NH2/NH-terminated amorphous Si3N4 (4.3 NH2/nm², 4.3 NH/nm²), tris(methylcyclopentadienyl)yttrium adsorbed, 1.16 nm² periodic slab model | r2SCAN+rVV10 (remark: one patch of a glass that a learned potential made; the reference surface relaxed to a lower form; the slab has a lower form) | shortest distance from the molecule's Y to the surface's N: 2.56 Å | elongation of the molecule's most stretched Y-C bond on adsorption: 5 % | net Bader charge of the adsorbed molecule: -0.04 e